DFT results

DD-PBE0 on HSE06 geometries predicts that N on O's site next to Si on La's site in hexagonal La2O3 (space group P-3m1) (charge -1, spin 1/2, on the O site with 4 La at a mean 2.39 Å, about C1 symmetry, nucleus: La with 7 O at 2.32 to 2.79 Å, 3.86 Å from the atom with the most spin) (remark: this charge is never the stable one; the cell is far too small for this state) has a N↑ − N↓ in the atom's Voronoi cell of 0.005 electrons. DD-PBE0 on HSE06 geometries predicts that Sn on Ga's site next to a vacancy of Ga in zinc-blende GaAs (space group F-43m) (charge -1, spin 1/2, about C1 symmetry, nucleus: As with 4 Ga at 2.45 to 2.48 Å, 4.07 Å from the atom with the most spin, the lower in isotropic coupling's size of 2 such) (remark: probably depends on the cell's size; sensitive to the k-mesh) has a N↑ − N↓ in the atom's Voronoi cell of 0.036 electrons. PBEsol on HSE06 geometries predicts that the Ta_Hf–N_i center in baddeleyite-type hafnia (charge -3, spin 1/2, about C1 symmetry, nucleus: Hf with 7 O at 2.04 to 2.24 Å, 3.48 Å from the atom with the most spin) has a N↑ − N↓ in the atom's Voronoi cell of 0.013 electrons. DD-PBE0 on HSE06 geometries gives the Hf_Al–Hf_Al center in α-aluminum oxide (charge -1, spin 1/2, about Ci symmetry, nucleus: Hf with 6 O at 2.07 to 2.21 Å, part of the defect and with the most spin, mean of 2 alike) a N↑ − N↓ in the atom's Voronoi cell of 0.315 electrons. r2SCAN on HSE06 geometries gives La on Hf's site next to La on Zr's site in HfZrO4 (space group Pc) (polar orthorhombic phase, Hf and Zr in alternate (001) planes, charge -1, spin 1/2, about C1 symmetry, nucleus: Hf with 7 O at 1.99 to 2.23 Å, 2.21 Å from the atom with the most spin) (remark: this charge is never the stable one; the defect's images may have set the spin's place) a N↑ − N↓ in the atom's Voronoi cell of -0.015 electrons. r2SCAN on HSE06 geometries predicts that a vanadium-for-silicon substitution in beta-silicon nitride (charge -2, spin 3/2, about Cs symmetry, nucleus: Si with 4 N at 1.66 to 1.75 Å, 3.18 Å from the atom with the most spin, mean of 2 alike) has a N↑ − N↓ in the atom's Voronoi cell of 0.012 electrons. DD-PBE0 on HSE06 geometries gives Si on Zr's site next to Y on Zr's site in monoclinic ZrO2 (space group P21/c) (charge 0, spin 1/2, about C1 symmetry, nucleus: Y with 7 O at 2.14 to 2.39 Å, part of the defect, 4.01 Å from the atom with the most spin) (remark: a lower, rearranged state exists) a N↑ − N↓ in the atom's Voronoi cell of 0.000 electrons. PBEsol on HSE06 geometries predicts that the F_N–Fe_Ga center in wurtzite gallium(III) nitride (charge +1, spin 2, about Cs symmetry, nucleus: Fe with 3 N at 1.94 to 1.95 Å, part of the defect and with the most spin) has a N↑ − N↓ in the atom's Voronoi cell of 3.457 electrons. r2SCAN on HSE06 geometries predicts that the Si_C–O_i center in 4H-silicon carbide (4H polytype, charge +1, spin 1/2, on the quasi-cubic site of C, about C1 symmetry, nucleus: C with 4 Si at 1.89 to 1.91 Å, 2.88 Å from the atom with the most spin) (remark: this charge is never the stable one) has a N↑ − N↓ in the atom's Voronoi cell of 0.150 electrons. r2SCAN on HSE06 geometries gives the V_Ge–F_i center in diamond-cubic germanium (at the measured lattice, charge 0, spin 1/2, about Cs symmetry, nucleus: Ge with 3 Ge at 2.43 to 2.46 Å and 1 F at 2.80 Å, with the most spin) (remark: sensitive to the k-mesh) a N↑ − N↓ in the atom's Voronoi cell of 0.464 electrons. HSE06 predicts that a W_Si center in zinc-blende Si0.5Ge0.5 (an ordered alloy, charge 0, spin 1, about Td symmetry, nucleus: Si with 4 Ge at 2.40 Å, 3.95 Å from the atom with the most spin, mean of 12 alike) has a N↑ − N↓ in the atom's Voronoi cell of 0.015 electrons, a s-orbital spin population in the atom's PAW sphere of 0.004 electrons and a local p-channel spin population (PAW-sphere projection) of 0.006 electrons. DD-PBE0 on HSE06 geometries gives the Ti_Al–Y_Al center in wurtzite aluminum nitride (charge 0, spin 1/2, about Cs symmetry, nucleus: Y with 5 N at 2.16 to 2.90 Å, part of the defect, 3.14 Å from the atom with the most spin) a N↑ − N↓ in the atom's Voronoi cell of 0.024 electrons. HSE06 gives C on Si's site next to In on Si's site in diamond cubic Si (space group Fd-3m) (charge 0, spin 1/2, about Cs symmetry, nucleus: Si with 4 Si at 2.36 Å, 3.78 Å from the atom with the most spin, mean of 2 alike, the higher in isotropic coupling's size of 2 such) (remark: the cell is far too small for this state) a N↑ − N↓ in the atom's Voronoi cell of 0.025 electrons, a s-orbital spin population in the atom's PAW sphere of 0.001 electrons, a local p-channel spin population (PAW-sphere projection) of 0.011 electrons and a d-orbital spin population in the atom's PAW sphere of 0.001 electrons. r2SCAN on HSE06 geometries predicts that a Sn_Hf center in hafnium orthosilicate (HfSiO4) (space group I4_1/amd) (charge -1, spin 1/2, about D2d symmetry, nucleus: Si with 4 O at 1.61 to 1.63 Å, 3.02 Å from the atom with the most spin, mean of 2 alike) (remark: this charge is never the stable one) has a N↑ − N↓ in the atom's Voronoi cell of 0.003 electrons. HSE06 gives the N_P–V_P center in zinc-blende gallium(III) phosphide (space group F-43m) (charge 0, spin 1/2, about C1 symmetry, nucleus: Ga with 4 P at 2.36 to 2.37 Å, 3.93 Å from the atom with the most spin) (remark: this charge is never the stable one) a N↑ − N↓ in the atom's Voronoi cell of 0.019 electrons, a s-orbital spin population in the atom's PAW sphere of 0.005 electrons, a local p-channel spin population (PAW-sphere projection) of 0.008 electrons and a d-orbital spin population in the atom's PAW sphere of 0.003 electrons. HSE06 predicts that the B_Si–B_Si center in sinoite (disilicon dinitride oxide) (charge -1, spin 1/2, about C1 symmetry, nucleus: Si with 1 O at 1.62 Å and 3 N at 1.71 to 1.79 Å, 1.79 Å from the atom with the most spin) has a N↑ − N↓ in the atom's Voronoi cell of 0.005 electrons, a s-orbital spin population in the atom's PAW sphere of -0.004 electrons, a local p-channel spin population (PAW-sphere projection) of -0.007 electrons and a d-orbital spin population in the atom's PAW sphere of 0.006 electrons. r2SCAN on HSE06 geometries predicts that the S_O–Zr_Si center in α-quartz silicon dioxide (space group P3_221) (charge -1, spin 1/2, about C1 symmetry, nucleus: Zr with 3 O at 1.97 to 2.00 Å and 1 S at 2.47 Å, part of the defect and with the most spin) has a N↑ − N↓ in the atom's Voronoi cell of 0.618 electrons. HSE06 gives the Zn_Ga–H_i center in beta-gallium(III) oxide (space group C2/m) (charge +1, spin 1/2, on the Ga site with 4 O at a mean 1.84 Å, about C1 symmetry, nucleus: Ga with 6 O at 1.92 to 2.06 Å, 2.04 Å from the atom with the most spin) a N↑ − N↓ in the atom's Voronoi cell of -0.006 electrons, a s-orbital spin population in the atom's PAW sphere of -0.003 electrons and a local p-channel spin population (PAW-sphere projection) of -0.005 electrons. DD-PBE0 on HSE06 geometries predicts that an As_In center in zinc-blende indium(III) phosphide (space group F-43m) (charge +1, spin 1/2, about Td symmetry, nucleus: P with 4 In at 2.56 to 2.57 Å, 4.23 Å from the atom with the most spin, mean of 12 alike) has a N↑ − N↓ in the atom's Voronoi cell of 0.011 electrons. HSE06 predicts that a Mo_Ge center in rutile germania (space group P4_2/mnm) (charge +1, spin 1/2, about D2h symmetry, nucleus: Ge with 6 O at 1.85 to 1.92 Å, 2.94 Å from the atom with the most spin, mean of 2 alike) has a N↑ − N↓ in the atom's Voronoi cell of 0.017 electrons, a s-orbital spin population in the atom's PAW sphere of 0.013 electrons, a local p-channel spin population (PAW-sphere projection) of 0.008 electrons and a d-orbital spin population in the atom's PAW sphere of 0.001 electrons. r2SCAN on HSE06 geometries gives a F_O center in zircon (ZrSiO4) (charge 0, spin 1/2, about Cs symmetry, nucleus: Si with 4 O at 1.62 to 1.63 Å, 3.54 Å from the atom with the most spin) (remark: this charge is never the stable one) a N↑ − N↓ in the atom's Voronoi cell of 0.002 electrons. r2SCAN on HSE06 geometries predicts that Mg on C's site next to N on C's site in C (space group Fd-3m) (charge 0, spin 1/2, about Cs symmetry, nucleus: C with 3 C at 1.48 to 1.49 Å and 1 Mg at 1.87 Å, with the most spin) has a N↑ − N↓ in the atom's Voronoi cell of 0.436 electrons. PBEsol on HSE06 geometries predicts that Si on B's site next to a vacancy of B in BN (space group F-43m) (charge 0, spin 1, about Cs symmetry, nucleus: Si with 4 N at 1.62 to 1.72 Å, part of the defect, 4.0 Å from the atom with the most spin) has a N↑ − N↓ in the atom's Voronoi cell of 0.005 electrons.